optPBE-vdW predicts that TaPd2 (Immm) (remark: without LO-TO splitting) has a highest phonon wavenumber at q = 0 (without LO–TO splitting) of 197 1/cm.

PBEsol gives Al₂B₂AsP₃ (Pm) (remark: without LO-TO splitting) a highest phonon wavenumber at q = 0 (without LO–TO splitting) of 698 1/cm.

HSE06 predicts that A15 V₃Au ((001) biaxial strain, ε = +1.2%) (remark: without LO-TO splitting) has a highest phonon wavenumber at q = 0 (without LO–TO splitting) of 273 1/cm.

PBEsol predicts that Rb₂Ag₂ThO₄ (C2/m) (at the lattice parameters of Rb₂Na₂ThO₄) (remark: without LO-TO splitting) has a highest phonon wavenumber at q = 0 (without LO–TO splitting) of 518 1/cm.

PET-OMat-S (machine-learned potential) gives Ta₂WV₂C₅ (P3m1) (remark: without LO-TO splitting) a highest phonon wavenumber at q = 0 (without LO–TO splitting) of 705 1/cm.

HSE06 gives TiRhCu (C2/c) ((010) biaxial strain, ε = +1.5%) (remark: without LO-TO splitting) a highest phonon wavenumber at q = 0 (without LO–TO splitting) of 268 1/cm.

rVV10 gives ZnN6 (P21/c) (+1% biaxial strain in the (001) plane) (remark: without LO-TO splitting) a highest phonon wavenumber at q = 0 (without LO–TO splitting) of 2174 1/cm.

PET-MAD-S 1.6 (machine-learned potential) predicts that AuGaS2 (I-42d) (remark: without LO-TO splitting) has a highest phonon wavenumber at q = 0 (without LO–TO splitting) of 353 1/cm.

r2SCAN predicts that Au₂CrO₂ (P3̄m1) (at the lattice parameters of Ag₂CrO₂) (remark: without LO-TO splitting) has a highest phonon wavenumber at q = 0 (without LO–TO splitting) of 588 1/cm.

r2SCAN gives Be3CdZn3Se7 (R3m) (remark: without LO-TO splitting) a highest phonon wavenumber at q = 0 (without LO–TO splitting) of 552 1/cm.

r2SCAN gives KGeO₆I (P312) (+2.4% uniaxial deformation along [11̄00], cell otherwise fixed) (remark: without LO-TO splitting) a highest phonon wavenumber at q = 0 (without LO–TO splitting) of 709 1/cm.

WC predicts that InY₂AlN₄ (I4̄) (remark: without LO-TO splitting) has a highest phonon wavenumber at q = 0 (without LO–TO splitting) of 614 1/cm.